one O2 molecule on free-standing monolayer h-BN with a ten-atom hole (two fused rings) whose 8 rim atoms each carry one H, the relaxed defect's two sides differ, and one is called the upper, at the transition state for passing through
functional: r²SCAN+rVV10
remark: the molecule can also react with the sheet
aperture widening (avg. in-plane shift of nearest atoms away from guest): 0.08 angstrom
displacement of the most displaced sheet atom: 0.94 angstrom
substrate deformation energy: 0.09 eV
net spin magnetic moment μs: 2 μ_B

one Ne atom on free-standing monolayer h-BN with a four-atom hole (one N and its three neighbours) whose 6 rim atoms each carry one H, at the transition state for permeation
functional: r²SCAN+rVV10
Δr_H, mean in-plane displacement of the nearest H atoms away from the guest: 0.07 angstrom